DFT results

[r2SCAN] stillwellite-type barium borophosphate: K/μ = 1.91, longitudinal elastic wave velocity (v_l) = 6.01 km s⁻¹, shear-wave speed c_s = 3.34 km s⁻¹, mean sound velocity v_m = 3.72 km s⁻¹, T_Debye = 473 K, theoretical minimum κ_L = 1.3 W/m-K
[r2SCAN] MnTi6Se2 (space group #189) (remark: metallic, and in good metals electrons carry most of the heat): K/μ = 1.87, longitudinal elastic wave velocity (v_l) = 6.13 km s⁻¹, shear-wave speed c_s = 3.43 km s⁻¹, mean sound velocity v_m = 3.81 km s⁻¹, T_Debye = 453 K, theoretical minimum κ_L = 1.2 W/m-K